PBE gives AuAlSb4O12 (P2/m) (-1.6% biaxial strain parallel to (010)) a strain energy per atom of 3.418 meV per atom and a mean in-plane stress (negative in compression) of -2.798 GPa.
PET-OMat-S (machine-learned potential) predicts that ZrPdNi2Si4 (Pm) (+1.5% biaxial strain in the (001) plane) has a strain energy per atom of 3.084 meV per atom and a mean in-plane stress (negative in compression) of 2.178 GPa.
PET-OMat-S (machine-learned potential) gives PtPdSi2 (P21/m) (-1% biaxial strain parallel to (010)) a strain energy per atom of 1.896 meV per atom and a mean in-plane stress (negative in compression) of -2.018 GPa.
GFN1-xTB (tight binding) predicts that 4H-SiC (P63mc) (ε_[11-20] = -2%, uniaxial) has a strain energy per atom of 5.082 meV per atom and a stress along the uniaxial loading direction (positive for tension) of -7.241 GPa.
PBEsol gives Cu2ZnSnSe4 (I-42m) (-0.8% biaxial strain in the (001) plane) a strain energy per atom of 0.710 meV per atom and a mean in-plane stress (negative in compression) of -0.582 GPa.
PBE+D3(BJ) gives NbW2MoS8 (Imm2) (ε_[001] = -1.5%, uniaxial) a strain energy per atom of 2.823 meV per atom and a stress along the uniaxial loading direction (positive for tension) of -3.324 GPa.
PET-MAD-S 1.6+D3(BJ) (machine-learned potential) predicts that Y2TaNbO8 (C222) (uniaxial [001] strain of +2.4%, laterally clamped) has a strain energy per atom of 5.832 meV per atom and a stress along the uniaxial loading direction (positive for tension) of 5.389 GPa.
PBE gives Ti3Pt3Ge2Si (P3m1) (-0.5% biaxial strain parallel to (0001)) a strain energy per atom of 0.800 meV per atom and a mean in-plane stress (negative in compression) of -1.468 GPa.
MACE-MPA-0 (machine-learned potential) predicts that ScZnAlO4 (R3m) (-2% biaxial strain parallel to (0001)) has a strain energy per atom of 8.634 meV per atom and a mean in-plane stress (negative in compression) of -6.397 GPa.
PBE predicts that HfZr2NbO8 (P-4m2) (+1.5% (001) biaxial strain, out-of-plane dimension fixed) has a strain energy per atom of 8.339 meV per atom and a mean in-plane stress (negative in compression) of 8.104 GPa.
rev-vdW-DF2 gives KNaAl2Te4 (I422) (ε_[001] = +3%, uniaxial) a strain energy per atom of 5.376 meV per atom and a stress along the uniaxial loading direction (positive for tension) of 1.920 GPa.
PBE+D3 gives PbSiP2 (P3m1) (-0.8% biaxial strain parallel to (0001)) a strain energy per atom of 1.359 meV per atom and a mean in-plane stress (negative in compression) of -1.055 GPa.
PBEsol gives Sb4Se2STe3 (Cm) (+1.5% biaxial strain in the (010) plane) a strain energy per atom of 1.992 meV per atom and a mean in-plane stress (negative in compression) of 0.777 GPa.
GFN1-xTB (tight binding) predicts that Co4GeSi3 (R3) (shear strain of +2.25% between the [0001] and [11-20] directions) has a strain energy per atom of 1.536 meV per atom and a σ_shear of 1.883 GPa.
PBE gives Bi4NO4Br (C2/m) (ε_[010] = -4.5%, uniaxial) a strain energy per atom of 14.88 meV per atom and a stress along the uniaxial loading direction (positive for tension) of -5.418 GPa.
Stillinger-Weber (force field) predicts that Cd2ZnSSe2 (Cm) (+2% biaxial strain parallel to (100)) has a strain energy per atom of 7.030 meV per atom and a mean in-plane stress (negative in compression) of 2.221 GPa.